At the transition-state theory on ωB97M-V//r²SCAN+rVV10 level, the reaction O-SiMe3* + NH3 → O-H* + SiMe3(NH2) (inhibitor's displacement; following O-H* + SiMe3(NMe2) → O-SiMe3* + HNMe2; the grafted Si is bonded to one O of the surface) on α-cristobalite SiO<sub>2</sub>(101) with 4.9 Q3 silanols (single Si-OH) per nm² (1.63 nm² cell) (remark: not checked against measurements; a higher saddle may lie on the way) shows a log10[k(300 °C)/s⁻¹], starting from the adsorbed state of -3.3 and a log10[k(400 °C)/s⁻¹], starting from the adsorbed state of -1.1.
At the r²SCAN level, the N<sub>i</sub> defect in monoclinic Ga1 In1 O4 Zn1 (P2/m) (with its cations ordered, net spin 0 μB at charge +5 and 1 μB at charge +4) (remark: one charge is never the lowest (negative U); an unsure charge correction; one charge would lose its carrier to a band; this method missed its lab check) shows a (+5/+4) charge transition level above the VBM of -0.69 eV and a (+5/+4) charge transition level below the CBM of 2.48 eV.